(001)-oriented Y4PdNi surface [C2/c, No. 15], 7.7 Å slab | DFT (r2SCAN) | surface formation energy: 1.09 J m-2